Relaxed structures from a DFT study of an O vacancy near the interface of orthorhombic Hf0.5Zr0.5O2(100) on amorphous Al2O3

They can include metastable forms and reference structures, such as a clean host or a free molecule. Learned potentials proposed many of the starting structures, and made any amorphous part.

A periodic cell (Al54Hf25O180Zr25, charge +2), relaxed in r2SCAN:
284
Lattice="11.3069 0 0 0.0483 11.343 0 0 0 24.4208" pbc="T T T"
O 6.202 1.596 0.043
O 3.696 8.163 0.147
O 7.661 8.557 0.05
O 4.566 10.741 0.122
O 1.397 3.378 0.174
O 4.725 4.461 0.185
O 8.639 6.024 0.336
O 10.117 10.062 0.384
O 9.035 2.167 0.509
O 1.865 10.989 0.524
O 11.273 6.468 0.558
Zr 6.45 11.138 0.986
Zr 4.203 6.373 1.069
Zr 1.93 1.627 1.174
Zr 8.82 4.148 1.272
Zr 11.129 8.379 1.341
Hf 5.526 3.036 1.44
Hf 1.14 5.033 1.472
Hf 3.3 9.722 1.493
Hf 9.897 0.595 1.56
Hf 7.576 7.223 1.578
O 3.815 1.813 1.786
O 8.205 10.911 1.966
O 10.672 4.06 2.056
O 1.595 8.625 2.109
O 5.953 6.16 2.2
O 9.457 7.882 2.446
O 0.418 1.116 2.506
O 7.29 3.395 2.547
O 2.839 5.628 2.541
O 5.118 10.217 2.498
O 6.092 1.209 2.679
O 3.897 7.992 2.739
O 1.65 3.373 2.789
O 10.614 10.214 2.841
O 8.347 5.648 2.863
O 0.401 6.405 3.113
O 7.111 8.552 3.117
O 2.666 10.963 3.113
O 9.393 1.779 3.191
O 4.879 3.93 3.194
Zr 4.373 0.646 3.743
Zr 11.159 2.882 3.804
Zr 2.142 7.426 3.819
Zr 8.827 9.658 3.753
Zr 6.566 5.125 3.91
Hf 7.57 1.83 4.098
Hf 3.09 4.079 4.138
Hf 9.898 6.349 4.102
Hf 5.338 8.67 4.113
Hf 0.831 10.886 4.114
O 3.184 2.019 4.623
O 7.717 11.116 4.616
O 10.008 4.32 4.656
O 5.446 6.624 4.686
O 0.95 8.854 4.651
O 0.145 1.272 5.128
O 2.419 5.817 5.139
O 9.214 8.083 5.1
O 4.682 10.4 5.135
O 6.946 3.522 5.185
O 5.809 1.303 5.36
O 1.315 3.545 5.402
O 8.099 5.82 5.407
O 3.564 8.131 5.376
O 10.352 10.368 5.407
O 8.842 2.011 5.819
O 4.379 4.298 5.817
O 11.127 6.558 5.816
O 6.628 8.855 5.806
O 2.082 11.078 5.828
Zr 1.947 1.786 6.422
Zr 8.745 4.08 6.438
Zr 4.224 6.372 6.427
Zr 11.001 8.629 6.413
Zr 6.5 10.905 6.411
Hf 9.977 0.609 6.731
Hf 0.963 5.137 6.736
Hf 7.763 7.416 6.727
Hf 5.497 2.871 6.757
Hf 3.256 9.698 6.752
O 6.08 6.249 7.243
O 3.788 1.712 7.279
O 10.582 3.974 7.291
O 1.537 8.573 7.277
O 8.315 10.815 7.294
O 0.45 1.105 7.739
O 2.736 5.649 7.708
O 7.26 3.404 7.779
O 9.521 7.945 7.766
O 5.047 10.198 7.804
O 6.143 1.149 8.028
O 1.605 3.383 8.041
O 8.441 5.667 7.999
O 3.898 7.954 7.983
O 10.645 10.201 8.012
O 0.366 6.28 8.444
O 9.387 1.758 8.478
O 4.889 3.971 8.477
O 7.156 8.509 8.452
O 2.675 10.804 8.486
Zr 6.61 5.162 9.027
Zr 2.107 7.392 9.003
Zr 4.378 0.588 9.054
Zr 11.099 2.863 9.059
Zr 8.834 9.721 9.079
Hf 0.813 10.829 9.297
Hf 7.593 1.857 9.427
Hf 3.087 4.006 9.359
Hf 9.874 6.396 9.352
Hf 5.372 8.594 9.396
O 5.352 6.547 9.806
O 3.16 1.962 9.909
O 0.895 8.809 9.887
O 10.042 4.365 9.98
O 7.683 11.174 9.956
O 2.414 5.73 10.216
O 0.158 1.194 10.31
O 6.967 3.586 10.385
O 9.263 8.12 10.406
O 4.714 10.346 10.501
O 8.041 5.89 10.55
O 3.498 8.082 10.619
O 10.277 10.443 10.613
O 5.714 1.358 10.712
O 1.288 3.476 10.707
O 6.737 8.905 11.014
O 8.851 2.026 11.164
O 4.332 4.244 11.198
O 11.082 6.613 11.17
O 2.066 10.923 11.161
Zr 1.86 1.563 11.535
Zr 4.074 6.29 11.603
Zr 11.026 8.76 11.628
Zr 8.61 4.174 11.66
Zr 6.488 10.892 11.709
Hf 0.774 5.057 11.868
Hf 7.847 7.436 11.943
Hf 3.369 9.563 12.073
Hf 9.979 0.617 12.159
Hf 5.342 2.784 12.2
O 5.895 6.808 12.325
O 10.437 4.099 12.623
O 3.439 1.986 12.714
O 2.317 5.955 12.672
O 1.48 8.564 12.732
O 8.404 10.69 12.683
O 0.36 1.614 12.932
O 7.083 3.464 13.01
O 8.346 5.746 13.114
O 9.616 8.114 13.109
O 11.051 10.351 13.11
O 6.136 0.989 13.221
O 5.161 9.883 13.18
O 3.793 7.761 13.332
O 7.323 8.282 13.82
O 9.388 1.972 13.905
Al 10.949 2.969 13.915
O 1.373 3.855 13.877
Al 5.578 7.792 13.851
O 2.815 10.491 13.853
Al 2.078 7.187 13.977
O 4.396 3.822 14.129
Al 8.625 9.521 14.053
Al 1.161 9.934 14.14
Al 2.897 2.892 14.154
Al 7.895 2.746 14.382
O 0.24 6.368 14.399
Al 7.593 5.719 14.693
Al 10.096 7.325 14.684
Al 6.374 0.381 14.84
O 5.857 6.096 14.778
Al 4.163 10.002 14.937
Al 4.371 5.212 15.187
O 2.747 5.954 15.209
O 1.521 8.442 15.21
O 7.753 10.597 15.238
Al 0.968 4.977 15.353
O 5.153 8.538 15.425
O 9.948 9.021 15.411
O 6.982 1.844 15.549
O 2.404 1.985 15.467
O 10.754 3.886 15.482
O 8.041 4.171 15.463
O 0.726 10.97 15.605
O 8.805 6.617 15.734
O 5.05 11.317 15.807
Al 1.693 0.842 16.449
O 3.181 9.919 16.484
Al 10.971 9.945 16.527
Al 9.428 4.133 16.593
Al 2.183 8.559 16.844
Al 5.952 8.168 16.917
Al 8.169 10.33 16.918
O 4.263 4.857 16.955
O 1.188 5.02 17.075
Al 7.329 2.062 17.229
O 7.723 8.643 17.224
O 9.085 2.489 17.326
O 6.421 6.441 17.332
O 9.791 10.937 17.4
Al 8.159 6.873 17.528
Al 4.324 10.963 17.458
Al 2.716 5.587 17.564
O 0.522 1.341 17.725
O 0.651 9.051 17.707
O 7.328 0.343 17.791
O 2.826 0.61 17.825
O 2.987 7.336 17.809
Al 5.736 4.847 17.893
O 9.099 5.33 17.947
O 5.255 9.401 17.909
Al 10.147 1.262 18.031
O 6.414 3.264 17.99
O 5.028 0.205 19.047
Al 1.701 0.977 19.123
O 2.98 5.356 19.406
O 7.725 7.13 19.447
Al 6.87 0.082 19.488
Al 0.416 8.802 19.458
O 1.094 7.142 19.598
Al 4.945 9.268 19.605
O 5.809 5.001 19.658
Al 9.209 4.979 19.701
Al 3.056 7.244 19.744
O 10.187 1.867 19.761
O 1.698 2.696 19.762
O 3.138 9.2 19.824
O 4.911 7.517 19.879
O 9.981 9.031 19.872
O 0.594 10.923 19.862
O 10.947 4.492 19.975
O 8.617 0.08 20.242
O 8.183 3.701 20.237
Al 3.007 3.823 20.239
O 6.777 1.664 20.305
O 4.437 2.828 20.269
Al 6.261 6.529 20.302
Al 0.111 2.911 20.44
Al 6.261 3.408 20.36
O 6.415 9.957 20.357
O 2.765 0.517 20.549
Al 4.453 1.079 20.462
Al 0.154 6.054 20.547
Al 8.554 1.92 20.645
Al 8.799 7.935 20.607
O 9.736 6.428 20.678
Al 10.208 10.667 20.659
Al 2.165 10.237 20.908
O 0.922 8.965 21.217
O 2.493 4.239 21.941
O 3.154 7.141 21.856
O 5.072 0.311 21.973
O 6.684 6.254 21.989
O 7.967 8.711 21.96
Al 6.394 10.306 22.114
O 0.234 2.595 22.153
O 6.226 3.557 22.193
O 0.61 6.304 22.258
O 8.725 2.083 22.401
O 10.363 10.452 22.402
O 2.959 10.063 22.487
Al 0.282 8.11 22.579
O 5.454 8.848 22.557
Al 2.302 5.853 22.69
Al 1.8 2.919 22.946
Al 3.757 8.512 22.852
Al 6.768 7.734 23.067
O 9.953 7.766 23.116
Al 3.748 0.15 23.17
Al 7.232 2.512 23.317
O 2.795 1.583 23.4
Al 6.101 4.985 23.371
Al 8.913 9.52 23.422
O 7.489 10.81 23.423
Al 10.178 2.471 23.453
O 10.054 4.263 23.709
Al 10.08 6.041 23.737
O 0.887 8.931 23.943
Al 0.303 10.668 23.869
O 11.152 1.066 24.243
O 5.935 6.642 24.223
O 7.16 3.944 24.406
O 2.454 5.814 24.398

A periodic cell (Al54Hf25O180Zr25, charge +2), relaxed in r2SCAN:
284
Lattice="11.3069 0 0 0.0483 11.343 0 0 0 24.4208" pbc="T T T"
O 6.149 1.604 0.04
O 7.651 8.616 0.082
O 1.368 3.359 0.19
O 4.703 4.49 0.193
O 8.604 6.064 0.183
O 3.689 8.173 0.181
O 4.547 10.751 0.156
O 11.188 6.397 0.293
O 10.129 9.998 0.405
O 8.993 2.132 0.515
O 1.836 10.96 0.543
Zr 6.436 11.15 0.995
Zr 4.178 6.38 1.097
Zr 1.923 1.608 1.187
Zr 8.838 4.179 1.18
Zr 11.136 8.204 1.262
Hf 5.527 3.052 1.442
Hf 1.085 5.037 1.399
Hf 7.562 7.21 1.534
Hf 3.272 9.726 1.511
Hf 9.893 0.573 1.57
O 3.803 1.821 1.805
O 8.187 10.909 1.967
O 10.649 4.069 2.054
O 1.567 8.607 2.077
O 5.935 6.162 2.219
O 9.441 7.899 2.411
O 0.414 1.125 2.514
O 7.295 3.407 2.537
O 2.781 5.635 2.521
O 5.106 10.22 2.52
O 6.084 1.22 2.679
O 1.624 3.392 2.778
O 8.358 5.654 2.797
O 3.872 7.994 2.762
O 10.568 10.272 2.886
O 0.336 6.479 2.955
O 7.094 8.532 3.102
O 2.65 10.968 3.124
O 9.391 1.775 3.198
O 4.868 3.947 3.195
Zr 4.366 0.65 3.744
Zr 8.803 9.656 3.731
Zr 11.145 2.889 3.79
Zr 2.115 7.433 3.799
Zr 6.579 5.129 3.884
Hf 7.569 1.844 4.083
Hf 3.07 4.082 4.116
Hf 9.875 6.367 4.067
Hf 5.333 8.669 4.113
Hf 0.805 10.898 4.115
O 3.17 2.025 4.621
O 10.007 4.342 4.646
O 0.946 8.863 4.64
O 7.713 11.126 4.617
O 5.45 6.623 4.695
O 0.134 1.282 5.137
O 2.405 5.821 5.115
O 9.214 8.085 5.085
O 4.679 10.402 5.146
O 6.94 3.532 5.183
O 5.801 1.313 5.359
O 1.306 3.55 5.401
O 8.099 5.831 5.379
O 3.554 8.13 5.38
O 10.357 10.367 5.438
O 8.84 2.024 5.822
O 4.354 4.297 5.823
O 11.154 6.565 5.756
O 6.633 8.864 5.803
O 2.078 11.085 5.838
Zr 1.946 1.791 6.415
Zr 8.745 4.086 6.423
Zr 4.225 6.371 6.413
Zr 11.006 8.63 6.404
Zr 6.503 10.917 6.402
Hf 9.979 0.616 6.73
Hf 5.492 2.882 6.75
Hf 0.962 5.144 6.721
Hf 7.76 7.421 6.715
Hf 3.26 9.704 6.746
O 6.08 6.254 7.246
O 3.788 1.717 7.285
O 10.58 3.988 7.291
O 1.538 8.582 7.28
O 8.314 10.825 7.303
O 0.452 1.111 7.746
O 2.73 5.659 7.707
O 7.26 3.414 7.778
O 9.521 7.947 7.752
O 5.053 10.203 7.809
O 6.145 1.159 8.028
O 1.606 3.393 8.048
O 8.444 5.674 7.993
O 3.905 7.958 7.988
O 10.647 10.204 8.027
O 0.364 6.299 8.428
O 9.393 1.77 8.482
O 4.89 3.982 8.483
O 7.163 8.51 8.454
O 2.684 10.809 8.496
Zr 4.383 0.594 9.048
Zr 6.615 5.166 9.024
Zr 2.115 7.398 8.998
Zr 11.103 2.869 9.057
Zr 8.839 9.723 9.074
Hf 9.879 6.397 9.344
Hf 0.82 10.835 9.295
Hf 7.597 1.866 9.42
Hf 3.088 4.017 9.362
Hf 5.38 8.6 9.394
O 5.364 6.554 9.818
O 3.172 1.974 9.92
O 0.914 8.818 9.895
O 10.05 4.372 9.985
O 7.702 11.184 9.964
O 2.418 5.742 10.236
O 0.169 1.2 10.319
O 6.975 3.59 10.391
O 9.285 8.119 10.407
O 4.732 10.35 10.513
O 8.051 5.891 10.556
O 3.511 8.088 10.628
O 10.287 10.445 10.62
O 5.725 1.361 10.71
O 1.298 3.486 10.722
O 6.76 8.907 11.019
O 8.867 2.037 11.165
O 4.346 4.256 11.206
O 11.107 6.615 11.171
O 2.084 10.928 11.175
Zr 1.876 1.569 11.537
Zr 4.097 6.301 11.61
Zr 11.049 8.765 11.629
Zr 8.627 4.174 11.662
Zr 6.51 10.896 11.707
Hf 0.799 5.074 11.879
Hf 7.875 7.436 11.948
Hf 9.994 0.617 12.144
Hf 3.393 9.571 12.077
Hf 5.36 2.785 12.188
O 5.918 6.811 12.345
O 10.464 4.107 12.638
O 3.437 2.02 12.731
O 2.352 5.933 12.727
O 8.423 10.703 12.696
O 1.5 8.56 12.752
O 0.37 1.622 12.939
O 7.093 3.471 13.014
O 8.39 5.748 13.121
O 9.654 8.117 13.118
O 11.082 10.362 13.106
O 6.133 0.986 13.218
O 5.199 9.866 13.199
O 3.822 7.778 13.332
Al 5.616 7.839 13.85
O 7.368 8.287 13.825
O 9.377 1.974 13.903
Al 10.928 2.944 13.917
O 1.364 3.864 13.95
O 2.845 10.487 13.865
Al 2.129 7.209 13.993
O 4.425 3.834 14.131
Al 8.646 9.539 14.062
Al 1.183 9.947 14.146
Al 2.913 2.913 14.183
Al 7.898 2.768 14.4
O 0.27 6.37 14.432
Al 7.686 5.751 14.72
Al 10.141 7.367 14.708
Al 6.379 0.384 14.842
O 5.965 6.135 14.814
Al 4.19 10.001 14.958
Al 4.527 5.214 15.162
O 1.54 8.45 15.234
O 2.953 6.085 15.26
O 7.742 10.581 15.262
Al 0.795 4.914 15.356
O 5.201 8.544 15.447
O 9.966 9.063 15.403
O 6.973 1.855 15.548
O 2.447 2.011 15.51
O 10.69 3.831 15.528
O 8.043 4.187 15.498
O 0.744 11.007 15.598
O 8.879 6.635 15.775
O 5.048 11.341 15.811
Al 1.688 0.879 16.473
O 3.2 9.94 16.498
Al 10.96 10.012 16.519
Al 9.386 4.104 16.688
Al 6.015 8.169 16.942
Al 2.162 8.632 16.884
Al 8.156 10.326 16.95
O 4.33 4.896 16.952
O 1.236 5.112 17.014
Al 2.789 5.792 17.066
Al 7.298 2.051 17.236
O 9.046 2.451 17.346
O 7.784 8.626 17.321
O 6.5 6.461 17.438
O 9.769 10.954 17.411
Al 4.322 10.988 17.468
Al 8.259 6.854 17.619
O 0.492 1.373 17.73
O 0.629 9.134 17.703
O 7.278 0.335 17.783
O 3.052 7.373 17.79
O 2.795 0.614 17.861
Al 5.775 4.867 17.929
O 5.31 9.435 17.89
O 6.402 3.268 18.003
O 9.15 5.307 18.02
Al 10.12 1.258 18.094
O 5.006 0.176 19.079
Al 1.642 1.009 19.145
Al 6.882 0.093 19.494
O 1.147 7.334 19.463
Al 0.37 8.901 19.477
Al 5.014 9.323 19.593
O 5.735 5.017 19.692
O 8.019 6.861 19.657
Al 3.121 7.348 19.721
O 10.173 1.973 19.764
O 1.65 2.748 19.79
O 2.651 5.431 19.77
O 5.005 7.549 19.824
O 3.22 9.247 19.835
O 0.5 10.913 19.826
Al 9.119 5.129 19.924
O 10.946 4.662 19.959
O 8.657 0.114 20.149
O 9.975 8.873 20.066
O 4.43 2.817 20.239
O 8.139 3.708 20.22
Al 0.899 5.837 20.215
O 6.766 1.66 20.311
Al 3.006 3.788 20.33
Al 6.325 6.524 20.328
Al 6.256 3.412 20.368
O 6.456 9.985 20.377
Al 4.431 1.073 20.474
Al 0.051 3.034 20.451
O 2.715 0.55 20.56
Al 8.546 1.957 20.629
Al 10.148 10.603 20.701
Al 2.21 10.248 20.927
Al 9.018 7.712 21.126
O 0.976 9.025 21.221
O 9.381 5.979 21.513
O 3.242 7.179 21.884
O 5.06 0.323 21.979
O 2.579 4.159 22.047
O 0.79 6.275 22.002
O 6.536 6.287 22.047
O 7.882 8.737 22.032
Al 6.408 10.311 22.129
O 0.199 2.626 22.15
O 6.195 3.566 22.196
O 8.682 2.061 22.39
O 10.299 10.541 22.437
Al 0.412 8 22.497
O 2.966 10.093 22.513
O 5.429 8.906 22.606
Al 2.396 5.835 22.667
O 9.994 7.861 22.837
Al 3.752 8.547 22.897
Al 1.758 2.886 22.973
Al 6.708 7.774 23.121
Al 3.76 0.165 23.198
Al 7.194 2.505 23.311
Al 9.906 5.941 23.343
O 2.763 1.561 23.433
Al 10.135 2.402 23.45
Al 6.069 5.007 23.384
Al 8.896 9.594 23.448
O 7.479 10.868 23.438
O 9.991 4.173 23.73
O 0.882 8.873 23.899
Al 0.288 10.616 23.876
O 11.138 1.037 24.25
O 5.939 6.68 24.299
O 7.115 3.939 24.41
O 2.439 5.842 24.384

A periodic cell (Al54Hf25O180Zr25, charge +2), relaxed in r2SCAN:
284
Lattice="11.3069 0 0 0.0483 11.343 0 0 0 24.4208" pbc="T T T"
O 6.191 1.593 0.095
O 7.129 3.975 0.063
O 3.635 8.174 0.122
O 7.539 8.695 0.118
O 4.492 10.737 0.064
O 1.418 3.402 0.19
O 4.701 4.483 0.229
O 8.671 6.117 0.224
O 10.11 10.081 0.349
O 8.928 2.148 0.44
O 11.176 6.476 0.508
O 1.831 10.973 0.49
Zr 6.417 11.115 0.978
Zr 4.163 6.388 1.081
Zr 1.923 1.638 1.158
Zr 8.862 4.24 1.2
Zr 11.115 8.352 1.222
Hf 1.101 5.064 1.447
Hf 9.88 0.62 1.544
Hf 5.542 3.044 1.469
Hf 7.563 7.222 1.529
Hf 3.268 9.731 1.475
O 3.803 1.811 1.797
O 8.185 10.939 1.94
O 1.56 8.597 2.047
O 10.668 4.038 2.071
O 5.941 6.173 2.242
O 9.474 7.924 2.412
O 0.42 1.139 2.494
O 2.817 5.639 2.544
O 5.1 10.221 2.466
O 7.314 3.412 2.571
O 6.08 1.213 2.702
O 3.875 8.008 2.739
O 1.646 3.397 2.793
O 8.373 5.675 2.818
O 10.591 10.277 2.83
O 0.395 6.391 3.104
O 7.113 8.548 3.114
O 2.649 10.956 3.103
O 9.395 1.777 3.187
O 4.882 3.934 3.223
Zr 4.361 0.651 3.736
Zr 8.826 9.667 3.717
Zr 11.158 2.9 3.794
Zr 2.124 7.432 3.801
Zr 6.592 5.136 3.89
Hf 7.569 1.851 4.087
Hf 3.083 4.093 4.132
Hf 9.897 6.376 4.082
Hf 5.343 8.659 4.102
Hf 0.813 10.906 4.095
O 3.18 2.027 4.626
O 0.949 8.868 4.63
O 7.723 11.124 4.612
O 10.008 4.344 4.659
O 5.448 6.627 4.708
O 0.153 1.284 5.13
O 2.42 5.836 5.147
O 9.223 8.103 5.089
O 4.695 10.399 5.121
O 6.945 3.538 5.202
O 5.809 1.314 5.37
O 1.318 3.56 5.413
O 8.101 5.843 5.393
O 3.564 8.138 5.387
O 10.366 10.38 5.407
O 8.856 2.031 5.818
O 4.358 4.304 5.846
O 11.137 6.574 5.812
O 6.629 8.861 5.813
O 2.093 11.086 5.83
Zr 1.96 1.796 6.414
Zr 8.756 4.099 6.424
Zr 4.231 6.38 6.426
Zr 11.018 8.642 6.397
Zr 6.516 10.914 6.394
Hf 9.995 0.625 6.715
Hf 0.973 5.156 6.735
Hf 7.771 7.432 6.723
Hf 3.267 9.708 6.746
Hf 5.505 2.887 6.756
O 3.796 1.722 7.293
O 10.594 3.994 7.296
O 6.086 6.271 7.264
O 1.55 8.583 7.285
O 8.334 10.825 7.291
O 0.465 1.119 7.743
O 2.744 5.663 7.741
O 7.276 3.42 7.785
O 9.535 7.964 7.761
O 5.059 10.212 7.806
O 6.158 1.161 8.033
O 8.455 5.689 7.995
O 3.906 7.97 8.018
O 10.678 10.212 8.007
O 1.618 3.398 8.057
O 9.412 1.764 8.476
O 4.9 3.994 8.495
O 0.384 6.306 8.456
O 7.175 8.524 8.477
O 2.695 10.82 8.505
Zr 4.396 0.6 9.046
Zr 6.624 5.178 9.025
Zr 2.125 7.414 9.021
Zr 11.112 2.878 9.057
Zr 8.875 9.725 9.057
Hf 0.83 10.846 9.294
Hf 7.618 1.871 9.408
Hf 3.09 4.052 9.359
Hf 9.889 6.402 9.351
Hf 5.389 8.616 9.412
O 5.375 6.57 9.847
O 3.214 2.004 9.937
O 0.942 8.836 9.912
O 10.039 4.373 9.963
O 7.719 11.173 9.952
O 0.207 1.209 10.324
O 2.425 5.77 10.276
O 6.966 3.587 10.377
O 9.29 8.126 10.412
O 4.758 10.372 10.528
O 8.054 5.893 10.552
O 10.317 10.446 10.6
O 5.743 1.357 10.713
O 1.317 3.508 10.725
O 3.539 8.123 10.704
O 8.873 2.033 11.148
O 6.717 8.898 11.07
O 4.327 4.285 11.218
O 11.129 6.619 11.191
O 2.136 10.947 11.212
Zr 1.913 1.595 11.537
Zr 4.119 6.332 11.641
Zr 11.067 8.766 11.636
Zr 8.645 4.184 11.657
Zr 6.565 10.915 11.701
Hf 0.862 5.094 11.907
Hf 7.872 7.434 11.95
Hf 10.021 0.614 12.143
Hf 5.371 2.82 12.112
Hf 3.447 9.641 12.135
O 5.927 6.733 12.413
O 10.491 4.117 12.605
O 8.466 10.66 12.674
O 3.494 1.975 12.767
O 2.409 5.993 12.783
O 1.521 8.561 12.8
O 0.408 1.608 12.939
O 7.043 3.573 12.948
O 8.414 5.754 13.107
O 9.645 8.109 13.088
O 11.111 10.363 13.094
O 6.441 1.128 13.202
O 5.242 10.152 13.294
O 3.885 7.842 13.488
O 9.38 1.952 13.818
O 1.412 3.883 13.835
O 7.342 8.277 13.803
Al 10.955 2.946 13.867
O 2.855 10.452 13.945
Al 5.675 7.641 13.989
Al 2.112 7.229 14.056
Al 8.64 9.506 14.058
Al 7.735 2.514 14.184
Al 2.915 2.887 14.192
O 4.387 3.831 14.231
Al 1.185 9.933 14.167
O 0.281 6.349 14.443
Al 10.12 7.316 14.65
Al 7.683 5.582 14.692
Al 6.298 0.259 14.76
O 5.941 6.011 14.895
Al 4.211 9.897 15.017
O 7.716 10.52 15.243
O 8.09 3.979 15.299
Al 0.981 4.93 15.333
Al 4.415 5.178 15.304
O 1.522 8.44 15.302
O 2.71 5.885 15.433
O 9.997 9.023 15.357
O 6.909 1.736 15.501
O 10.864 3.759 15.504
O 5.314 8.48 15.525
O 2.28 2.176 15.585
O 0.752 11.004 15.611
O 8.854 6.588 15.672
O 4.999 11.311 15.818
Al 1.589 0.943 16.504
Al 9.385 3.775 16.452
Al 10.941 10.001 16.497
O 3.271 9.813 16.578
Al 8.141 10.305 16.934
Al 6.182 8.123 17.017
Al 2.1 8.654 16.962
O 4.341 5.028 17.1
Al 7.264 1.98 17.151
O 1.06 5.161 17.229
O 9.028 2.256 17.287
O 7.913 8.595 17.333
O 9.749 10.882 17.405
O 6.723 6.415 17.498
Al 8.585 6.841 17.539
Al 4.314 10.973 17.483
Al 2.752 5.701 17.602
O 7.224 0.288 17.742
O 9.349 5.045 17.68
O 2.743 0.603 17.828
O 0.396 1.33 17.796
O 0.616 9.23 17.771
O 6.436 3.266 17.858
O 5.419 9.41 17.92
Al 5.886 4.871 17.956
O 2.683 7.41 18.056
Al 10.97 5.492 18.248
Al 10.016 1.142 18.274
O 10.415 7.158 18.323
O 5.004 0.204 19.066
Al 1.602 1.074 19.159
Al 11.173 8.501 19.209
Al 6.877 0.153 19.453
O 2.94 5.473 19.467
Al 5.117 9.323 19.619
O 1.662 2.873 19.717
O 5.777 4.947 19.722
O 10.211 2.187 19.783
O 8.104 6.694 19.792
O 5.13 7.532 19.834
O 8.826 0.277 19.874
O 10.809 4.829 19.88
Al 3.298 7.314 19.899
O 3.353 9.214 19.897
O 0.513 11.017 19.982
O 9.774 8.975 20.185
O 6.816 1.667 20.335
O 4.408 2.822 20.317
O 8.083 3.759 20.296
Al 3.025 3.904 20.286
Al 9.051 5.166 20.326
Al 0.099 3.247 20.441
Al 6.376 6.44 20.361
O 6.539 10.065 20.388
O 2.684 0.53 20.492
Al 4.358 1.063 20.458
Al 6.218 3.38 20.52
Al 8.596 2.049 20.613
O 0.96 8.521 20.673
Al 2.064 10.171 20.691
Al 10.178 10.675 20.67
Al 8.941 7.72 21.26
O 9.273 6.007 21.815
O 3.098 7.162 21.812
O 4.953 0.282 21.951
O 2.54 4.28 21.978
O 0.228 2.78 22.132
O 6.413 6.25 22.092
O 7.735 8.694 22.07
Al 6.314 10.333 22.136
O 6.241 3.503 22.31
Al 0.323 8.06 22.334
O 8.758 2.094 22.369
O 0.501 6.31 22.425
O 2.733 10.068 22.374
O 10.343 10.615 22.383
O 5.298 8.904 22.536
Al 2.167 5.886 22.679
Al 3.603 8.57 22.837
O 9.925 8.057 22.859
Al 1.796 2.977 22.951
Al 3.6 0.112 23.12
Al 6.582 7.787 23.134
O 2.724 1.586 23.378
Al 10.194 2.465 23.429
Al 6.056 4.971 23.429
Al 10.118 5.984 23.435
Al 8.844 9.597 23.437
O 7.46 10.898 23.373
Al 7.344 2.477 23.453
O 0.854 8.935 23.733
O 10.07 4.205 23.829
Al 0.284 10.686 23.798
O 11.154 1.107 24.239
O 2.437 5.84 24.397
O 5.941 6.683 24.35
